With PBE+U, we obtain for FeMoO₃F₂ (space group Cmcm) a formation enthalpy of -2.26 eV atom⁻¹.